Calculated properties

- MgCd2WO6 (space group R3), on the lattice of MgZn2WO6: HSE06 calculated smallest direct gap 4.527 eV